DFT results

We ran r2SCAN+rVV10 on a surface Al atom (bonded to 4 O, and to F of the adsorbate; 3.0 Å below the adsorbate-free surface's top heavy atom) beside reacted HF (split into F (on Al) and H (on O)) on amorphous Al2O3 surface with F at an areal density of 7.2 atoms/nm² (coverage 0.90 per nm²) (remark: one small patch, and a learned potential made the glass; the surface is metastable, as it has a lower form; other products may be lower) and found that its minimum bond distance r_min(Al–O) is 1.76 Å, its longest Al–O bond length is 1.87 Å and its d(Al–F_ads) is 2.13 Å.